- Ti6NO in P-31c, No. 163: r2SCAN DOS near E_F (about ±0.4 eV) 0.607 states/eV per atom
- ordered Ta0.75Nb0.25W2 in P3m1, No. 156, neutral point defect V_Ta (next to 1 Nb and 7 W), supercell size: 36 atoms: HSE06 DOS near E_F (about ±0.4 eV) 0.443 states/eV per atom
- TiRuO3 in R-3, neutral O vacancy, 40-atom cell, from the pure elements: PBEsol formation energy 3.76 eV
- Ti2RhNiSb2 in R3m, No. 160, neutral point defect V_Ti (10-fold site), supercell size: 24 atoms: PBEsol DOS near E_F (about ±0.4 eV) 0.120 states/eV per atom
- Ca3Cu4 in R-3, No. 148, neutral point defect N_i, 28-atom supercell, Cu-rich conditions: PET-OMat-S (machine-learned potential) formation energy -0.57 eV
- Nb8CuNi3Al12 in R-3m, No. 166: PET-OMat-S (machine-learned potential) enthalpy of formation -0.48 eV per atom
- Te3SeO8 in C2, No. 5: r2SCAN maximum phonon frequency at Γ (simulation cell) 815.2 cm⁻¹
- KO(1 1 0) surface in Cmce, No. 64, 4.8 Å slab: LDA electron affinity χ 1.16 eV
- TaMo7 in P4/mmm, No. 123, neutral point defect V_Mo (site 4 of 4), 32-atom supercell, Ta-rich conditions: PBEsol formation energy 3.29 eV
- MoTe2 in P6_3mc, No. 186, 2D sheet, 1 ML: HSE06+BSE exciton binding energy (lowest direct state) 0.402 eV, lowest optically allowed excitonic transition energy 1.118 eV
- TiNbSb(1 0 0) surface in I4mm, No. 107, 3.5 Å slab: r2SCAN electron work function 3.59 eV
- Ra2ZnBi2 in Ibam: HSE06 calculated smallest direct gap 0.884 eV, hole effective mass m_h* harmonically averaged over directions 0.164 mₑ
- Ba3Au3In6SiGe2 in Fmm2, No. 42: PET-OMat-S (machine-learned potential) G_VRH 23.85 GPa, modulus of elasticity (Hill average) 61.51 GPa, maximum phonon frequency at Γ (simulation cell) 261.9 cm⁻¹, energy of mixing ΔE_mix (reference states: BaAuIn2Ge and BaAuIn2Si, both in space group I4mm) 0.488 meV per atom, ν_H 0.289, longitudinal wave speed c_L in a polycrystal 3.212 km/s
- Zr2O in P-31m, No. 162, neutral point defect V_O (site 1 of 2), supercell size: 27 atoms: r2SCAN+SOC (remark: doubtful: the average over energy may be far from the value at the Fermi level itself, and can even change the other way) DOS near E_F (about ±0.4 eV) 0.468 states/eV per atom
- Ca6PdBi2(10-10) surface in P-62m, No. 189, 7.2 Å slab: r2SCAN ⟨d_NN⟩ 3.116 Å, distance between the top and bottom atomic planes of the slab 5.725 Å, min. internuclear distance 2.999 Å
- Mg4ZnCdO6 in Pm, No. 6: SevenNet-l3i5+D3(BJ) (machine-learned potential) G_VRH 82.62 GPa, modulus of elasticity (Hill average) 211.2 GPa, maximum phonon frequency at Γ (simulation cell) 601.7 cm⁻¹, energy of mixing ΔE_mix (reference states: Mg2ZnO3 and Mg2CdO3, both in space group P2/m) 0.025 meV per atom, ν_H 0.278, longitudinal wave speed c_L in a polycrystal 7.300 km/s